When Pd(111) with one top-layer Pd atom replaced by Sc is calculated with rev-vdW-DF2, the height h of Sc above the top atoms of the bare surface is 0.01 angstrom, the off-site displacement of Sc is 0.01 angstrom, the Sc–Pd nearest-neighbour distance is 2.74 angstrom, the AIM atomic charge q_Sc is 1.52 e and the maximal displacement magnitude among host atoms is 0.04 angstrom.
When Sc substituting for one N atom in the outermost layer of the TiN(100) surface (Sc shifts off the site during geometry optimization) is calculated with rev-vdW-DF2 (remark: magnetic, but relaxed without spin; metastable, as the impurity lies lower away from the site), the height h of Sc above the top atoms of the bare surface is 1.82 angstrom, the off-site displacement of Sc is 1.82 angstrom, the Sc–Ti nearest-neighbour distance is 2.96 angstrom, the Sc–N nearest-neighbour distance is 3.51 angstrom, the AIM atomic charge q_Sc is 0.30 e and the maximal displacement magnitude among host atoms is 0.14 angstrom.